Simulation summary

optB88-vdW on rev-vdW-DF2 geometries run on pristine Cu(100), ordered monolayer of the alkyne C20H38 (R-C≡CH → RCC* + ½ H2, R = octadecyl), coverage 5.26 molecules nm⁻², 2 per surface cell (remark: not checked against measurements; noisy by about 0.05 eV) finished: substrate workfunction (WF) before SAM deposition = 4.83 eV
optB88-vdW on rev-vdW-DF2 geometries run on bare TiN(100), ordered monolayer of the carboxylic acid C13H10O2 (R-COOH → RCOO* + ½ H2, R = biphenyl-4-yl), 4.48 molecules per nm², 2 per cell (remark: not checked against measurements; noisy by about 0.05 eV) finished: substrate workfunction (WF) before SAM deposition = 3.18 eV
optB88-vdW on rev-vdW-DF2 geometries run on pristine W(110), ordered monolayer of the amine C8H19N (R-NH2 → RNH2*, R = octyl), coverage 3.54 molecules nm⁻², 1 per surface cell (remark: not checked against measurements; noisy by about 0.05 eV) finished: substrate workfunction (WF) before SAM deposition = 5.06 eV
optB88-vdW on rev-vdW-DF2 geometries run on bare Mo(110), ordered monolayer of the sulfonic acid C18H38O3S (R-SO3H → RSO3* + ½ H2, R = octadecyl), 4.09 molecules per nm², 2 per cell (remark: not checked against measurements; noisy by about 0.05 eV) finished: substrate workfunction (WF) before SAM deposition = 4.85 eV
optB88-vdW on rev-vdW-DF2 geometries run on pristine Ru(0001), ordered monolayer of the alkyne C6H10 (R-C≡CH → RCC* + ½ H2, R = butyl), coverage 4.54 molecules nm⁻², 2 per surface cell (remark: not checked against measurements; noisy by about 0.05 eV) finished: substrate workfunction (WF) before SAM deposition = 5.32 eV
BEEF-vdW on rev-vdW-DF2 geometries run on bare Ir(111), ordered monolayer of the thiol C12H26S (R-SH → RS* + ½ H2, R = dodecyl), 3.93 molecules per nm², 1 per cell (remark: not checked against measurements) finished: substrate workfunction (WF) before SAM deposition = 5.71 eV
rev-vdW-DF2 run on pristine Ag(111), ordered monolayer of the thiol C10H5F17S (R-SH → RS* + ½ H2, R = 1H,1H,2H,2H-perfluorodecyl), coverage 3.47 molecules nm⁻², 1 per surface cell (remark: not checked against measurements) finished: substrate workfunction (WF) before SAM deposition = 4.76 eV
BEEF-vdW on rev-vdW-DF2 geometries run on pristine Au(111), ordered monolayer of the thiol C4H10S (R-SH → RS* + ½ H2, R = butyl), coverage 4.58 molecules nm⁻², 1 per surface cell (remark: not checked against measurements; without the herringbone reconstruction) finished: substrate workfunction (WF) before SAM deposition = 5.34 eV
rev-vdW-DF2 run on pristine Ta(110), ordered monolayer of the carboxylic acid C5H10O2 (R-COOH → RCOO* + ½ H2, R = butyl), coverage 5.21 molecules nm⁻², 2 per surface cell (remark: not checked against measurements) finished: substrate workfunction (WF) before SAM deposition = 5.02 eV
optB88-vdW on rev-vdW-DF2 geometries run on pristine Co(0001), ordered monolayer of the carboxylic acid C5H10O2 (R-COOH → RCOO* + ½ H2, R = butyl), coverage 5.44 molecules nm⁻², 2 per surface cell (remark: not checked against measurements; noisy by about 0.05 eV) finished: substrate workfunction (WF) before SAM deposition = 5.22 eV